DFT results

| crystal | symmetry | case | functional | semi-local DFT electron affinity (EA) [eV] | semilocal ionization energy [eV] | observed |
|---|---|---|---|---|---|---|
| ordered CdSe0.2S0.8 (01-120) surface | R3m, #160 | - | r²SCAN+rVV10 | 4.82 | 5.98 | - |
| HfNI | R-3m | (0001) surface | r²SCAN+rVV10 | 4.11 | 5.31 | - |
| rutile tin dioxide (110) surface | P42/mnm, #136 | - | r²SCAN+rVV10 | 6.76 | 8.24 | SnO2 (P42/mnm): electron affinity = 4.8 eV, ionisation energy = 8.6 eV |
| Ca3Si2P4 | P21/c | (10-1) surface | r²SCAN | 3.11 | 4.25 | - |